Within DFT (r2SCAN), Nb5Ru10AlB4 (P4/m) is found to have a reflectance (450 nm) of 56 %, a reflectance (550 nm) of 56 %, a reflectance (633 nm) of 56 % and a reflectance (650 nm) of 56 %.
Within DFT (r2SCAN), NiPd3Te2 (Ibam) is found to have a reflectance (450 nm) of 41 %, a reflectance (550 nm) of 45 %, a reflectance (633 nm) of 54 % and a reflectance (650 nm) of 55 %.
Ti2NbIn (P4/mmm) was studied in DFT (r2SCAN), where its reflectance (450 nm) equals 50 %, its reflectance (550 nm) equals 54 %, its reflectance (633 nm) equals 54 % and its reflectance (650 nm) equals 54 %.
Within DFT (r2SCAN), La2Zn3Al5 (Ibam) is found to have a reflectance (450 nm) of 60 %, a reflectance (550 nm) of 58 %, a reflectance (633 nm) of 59 % and a reflectance (650 nm) of 58 %.
BaPd2InAl (P4/nmm) was studied in DFT (r2SCAN), where its reflectance (450 nm) equals 49 %, its reflectance (550 nm) equals 70 %, its reflectance (633 nm) equals 71 % and its reflectance (650 nm) equals 71 %.
Within DFT (r2SCAN), SrPdO2 (Cmme) is found to have a reflectance (450 nm) of 19 %, a reflectance (550 nm) of 16 %, a reflectance (633 nm) of 21 % and a reflectance (650 nm) of 23 %.
Within DFT (r2SCAN), MgRh4Se8 (F-43m) is found to have a reflectance (450 nm) of 42 %, a reflectance (550 nm) of 43 %, a reflectance (633 nm) of 41 % and a reflectance (650 nm) of 40 %.
Within DFT (r2SCAN), LaPd2Al2 (I4/mmm) is found to have a reflectance (450 nm) of 44 %, a reflectance (550 nm) of 54 %, a reflectance (633 nm) of 63 % and a reflectance (650 nm) of 65 %.
Within DFT (r2SCAN), Zr2RhIrGe2 (Pmc21) is found to have a reflectance (450 nm) of 48 %, a reflectance (550 nm) of 48 %, a reflectance (633 nm) of 52 % and a reflectance (650 nm) of 53 %.
La6Sb2TeS3 (C2/m) was studied in r²SCAN+rVV10, where its reflectance (450 nm) equals 30 %, its reflectance (550 nm) equals 25 %, its reflectance (633 nm) equals 23 % and its reflectance (650 nm) equals 23 %.
Within r²SCAN+U, SnTaV2O8 (Cmmm) is found to have a reflectance (450 nm) of 21 %, a reflectance (550 nm) of 20 %, a reflectance (633 nm) of 19 % and a reflectance (650 nm) of 18 %.
Within DFT (r2SCAN), SnGe3 (P-4m2) is found to have a reflectance (450 nm) of 45 %, a reflectance (550 nm) of 42 %, a reflectance (633 nm) of 43 % and a reflectance (650 nm) of 43 %.
Ta2CuZn (P4mm) was studied in DFT (r2SCAN), where its reflectance (450 nm) equals 51 %, its reflectance (550 nm) equals 54 %, its reflectance (633 nm) equals 56 % and its reflectance (650 nm) equals 57 %.
In3GaSn2 (Cmmm) was studied in DFT (r2SCAN), where its reflectance (450 nm) equals 83 %, its reflectance (550 nm) equals 83 %, its reflectance (633 nm) equals 82 % and its reflectance (650 nm) equals 82 %.
BaPdZnSn2 (I-4m2) was studied in DFT (r2SCAN), where its reflectance (450 nm) equals 53 %, its reflectance (550 nm) equals 56 %, its reflectance (633 nm) equals 48 % and its reflectance (650 nm) equals 47 %.
La2RuAg (P2/m) was studied in DFT (r2SCAN), where its reflectance (450 nm) equals 53 %, its reflectance (550 nm) equals 56 %, its reflectance (633 nm) equals 60 % and its reflectance (650 nm) equals 60 %.